DFT results

A tellurium interstitial (Teᵢ) in ordered CdTe₀.₂₅Se₀.₇₅ in Pmm2 (at the allowed chemical potentials that minimize its formation energy) was studied in r2SCAN+rVV10 with HSE06 band edges (remark: further charges may be stable), where its formation energy with Fermi level in mid gap equals 2.09 eV.

Within r2SCAN+rVV10 with HSE06 band edges, lanthanum incorporated on the strontium sublattice (LaSr) in Sr₃AlP₃ in Cmce (16g (0.18, 0.18, 0.87), in the defect's most favourable growth limit) is found to have a formation energy with Fermi level in mid gap of 0.08 eV.

F on Se's site in Mg2SiSe4 in Pnma (site 4c at 0.41 0.25 0.26, in the growth that favours it most) was studied in r2SCAN with HSE06 band edges, where its formation energy with Fermi level in mid gap equals 1.41 eV.

Within r2SCAN with HSE06 band edges, a nitrogen-on-aluminum antisite defect (NAl) in ordered In₀.₅Al₀.₅N in Pmc2₁ (equilibrated with the crystal's decomposition phases) is found to have a formation energy with Fermi level in mid gap of 6.13 eV.

Within r2SCAN+rVV10 with HSE06 band edges, strontium incorporated on the potassium sublattice (SrK) in K₅AuP₂ in P6₃/mmc (4f site at (1/3, 2/3, 0.05), at the chemical potential limit minimizing the defect formation energy) is found to have a formation energy with Fermi level in mid gap of 0.21 eV.

A germanium-on-antimony antisite defect (GeSb) in GeSb₂Te₄ (GST124) in R3m (3a position (0, 0, 0.57), optimal growth conditions for forming this defect) was studied in r2SCAN+rVV10 with HSE06 band edges (remark: Its formation energy is below zero at every Fermi level, so either the crystal takes up this defect in bulk, or a competing phase that would limit it isn't listed), where its formation energy with Fermi level in mid gap equals -0.36 eV.

Beryllium incorporated on the zirconium sublattice (BeZr) in t-zirconia (at the allowed chemical potentials that minimize its formation energy) was studied in r2SCAN with HSE06 band edges (remark: further charges may be stable), where its formation energy with Fermi level in mid gap equals 1.83 eV.

The titanium vacancy (VTi) in BaSrTi₂O₆ (BST50) in I4mm (at the allowed chemical potentials that minimize its formation energy) was studied in r2SCAN with HSE06 band edges (remark: By its imaginary polar vibration the perfect crystal would distort at 0 K, and these numbers are for the undistorted form), where its formation energy with Fermi level in mid gap equals 2.49 eV.

Within r2SCAN+rVV10 with HSE06 band edges, interstitial Cd in Cd7ZnTe8 in F-43m (in the growth that favours it most) (remark: further charges may be stable) is found to have a formation energy with Fermi level in mid gap of 1.06 eV.

Zr on Sc's site in ScPSe3S in P-1 (in the growth that favours it most) was studied in r2SCAN+rVV10 with HSE06 band edges (remark: further charges may be stable), where its formation energy with Fermi level in mid gap equals 0.55 eV.

Within r2SCAN with HSE06 band edges, zirconium incorporated on the yttrium sublattice (ZrY) in NaYRuH₆ in F4̄3m (at the allowed chemical potentials that minimize its formation energy) is found to have a formation energy with Fermi level in mid gap of 1.37 eV.

Within r2SCAN+rVV10 with HSE06 band edges, bromine incorporated on the selenium sublattice (BrSe) in CsAs₂Se₃ in Pnma (4c site (0.09, 0.25, 0.59), most favorable growth conditions for this defect) is found to have a formation energy with Fermi level in mid gap of 0.98 eV.